Computed values

rev-vdW-DF2 run on TiPtS4 (P2/m) (remark: doubtful) finished: m_e* = 0.42 m0